- NiPtRh2 (space group P4/mmm, #123), Cu(Ni), 1 in 8: BEEF-vdW density of states within about 0.4 eV of the Fermi level 1.417 states/eV per atom, spin polarisation near the Fermi level -23.59 %, net spin moment of the cell 13.41 μB, largest spin moment on one atom 0.831 μB
- CuPbSe3Yb (space group Cmcm, #63), Ag(Cu), 1 in 6: r²SCAN+SOC density of states within about 0.4 eV of the Fermi level 1.794 states/eV per atom